First-principles data

PBEsol on HSE06 geometries predicts that substitutional B on the Si site (B_Si) in alpha-quartz SiO2 (space group P3_221) (charge 0, spin 1/2, about C1 symmetry, nucleus: B with 3 O at 1.37 Å, part of the defect, 2.39 Å from the atom with the most spin) has an isotropic component of the boron-11 hyperfine interaction of -1.06 MHz, a dipolar hyperfine coupling T of ¹¹B (A∥ = a_iso + 2T) of 1.08 MHz, an e²qQ/h for ¹¹B of 3.04 MHz and a spin-up minus spin-down electron count in the atom's Voronoi cell of -0.003 electrons.

HSE gives a complex of a B vacancy and a N vacancy (V_B–V_N) in c-BN (charge -1, spin 1/2, about Cs symmetry, nucleus: B with 4 N at 1.48 to 1.60 Å, 3.04 Å from the atom with the most spin, mean of 2 alike) (remark: in a test radical the isotropic part was over 25% off the all-electron value) an isotropic component of the boron-11 hyperfine interaction of -3.53 MHz and a dipolar hyperfine coupling T of ¹¹B (A∥ = a_iso + 2T) of 0.66 MHz.